First-principles data

r2SCAN+rVV10 + transition-state theory with a kT/h prefactor run on a Si dangling bond (backed by two Si and one O) near the interface of SiO2 on Si(001), 1.2 Å into the Si from interface 1, total charge 0, reaction: Si• + H2S → Si-SH + H (remark: one path at one site in one model; the bonds that change differ from those named; the released atom ends up bonded, not free; not checked against measurements) finished: log10 kr (s⁻¹, ZPE-corrected, T = 125 °C) = 1.3, log10 kr (s⁻¹, ZPE-corrected, T = 400 °C) = 6.3
HISS + transition-state theory with a kT/h prefactor run on Si dangling bond (three Si back bonds) near the interface of HfO₂/SiO₂/Si(001), 0.6 Å into the Si from interface 4, the lower (001) face of Si against SiO2, total charge 0, reaction: Si• + HF → Si-F + H (remark: one path at one site in one model; the released atom ends up bonded, not free; not checked against measurements) finished: log10 kr (s⁻¹, ZPE-corrected, T = 125 °C) = -5.3, log10 kr (s⁻¹, ZPE-corrected, T = 400 °C) = 2.4
HSE06 + transition-state theory with a kT/h prefactor run on SiO₂/Si₀.₇₅Ge₀.₂₅(110) interface with the Si₀.₇₅Ge₀.₂₅ strained to Si, Si dangling bond (backed by three Si, a centre of the Pb family) near the interface, 0.9 Å into the Si0.75Ge0.25 from interface 1, total charge 0, reaction: Si• + H2 → Si-H + H (remark: one path at one site in one model; the released atom ends up bonded, not free; the products have a lower arrangement; this method missed its lab check) finished: log10 kr (s⁻¹, ZPE-corrected, T = 125 °C) = 5.6, log10 kr (s⁻¹, ZPE-corrected, T = 400 °C) = 8.8